Calculated properties

reaction 2 MoBr4(g) + 8/3 (CH3)2NNH2(g) → Mo2N(s) + 8/3 CH3NCH2(g) + 5/6 N2(g) + 8 HBr(g)
functional: RPBE//rev-vdW-DF2
remark: this method missed its lab check, putting depositions too far uphill
ΔE_elec of reaction: 2.21 eV
free energy change of the reaction at 200 °C, 1 bar of each gas: -3.35 eV
free energy change of the reaction at 300 °C, 1 bar of each gas: -4.27 eV
free energy change of the reaction at 400 °C, 1 bar of each gas: -5.19 eV

bare GaN(10-10), ordered monolayer of the phosphonic acid C12H24F3O3P (R-PO(OH)2 → RPO3H* + H*, R = 12,12,12-trifluorododecyl, H* on a surface anion), 2.43 molecules per nm², 2 per cell
functional: BEEF-vdW on rev-vdW-DF2 geometries
remark: this kind of calculation missed its lab check; such changes were mostly too negative; protons moved, so the layer isn't quite the equation's product
surface-dipole contribution to the work function change on coating (vacuum-level step, no band bending): 1.14 eV